formula, system, theory, remark, "log10(k_rev/s⁻¹) at 300 °C, per site at unit coverages"
CH3CH2OH* → CH2CH2OH* + H* on Ru(0001) precovered with 1.3 dmbd nm⁻², "1.59 nm² cell, dmbd: 2,3-dimethylbutadiene", harmonic transition-state theory on RPBE//rev-vdW-DF2, -, 6.4
hfac* + CH3OH* → Hhfac* + CH3O* on Rh(100), "Hhfac: hexafluoroacetylacetone (enol), hfac: hexafluoroacetylacetonate", harmonic transition-state theory on optB88-vdW//rev-vdW-DF2, the same calculation in rev-vdW-DF2 missed its lab check on barriers, 11.0
"*HCHO → *CH2 + *O on PF3*-precovered Ir(111), 2.9 PF3* nm⁻²", in-plane cell area 1.03 nm², harmonic transition-state theory on r2SCAN+rVV10//rev-vdW-DF2, the same calculation in rev-vdW-DF2 missed its lab check on clean surfaces' barriers; an adsorbed state may be short-lived, 2.3